DFT results

[DFT-PBEsol] Co (P63/mmc, No. 194), cleavage along a (0001) plane decorated with N interstitials, 4.78 N per nm² or 1 per 4 primitive cells of the plane, neutral cell, cut between atomic planes 1.98 Å apart (remark: not checked against measurements): relaxed ΔW_sep per N atom (bulk-to-surface E_seg, negative if embrittling) = -0.98 eV, change in relaxed work of separation ΔW_sep/W_sep,0 relative to the pure crystal = -14.9 %, relaxed W_sep (total for the two surfaces) = 4.31 J m-2